Crystal  Symmetry  Functional  Formation energy [eV/atom]
rhombohedral K$_{4}$CdBr$_{6}$  R$\bar{3}$c, #167  r2SCAN+rVV10  -1.7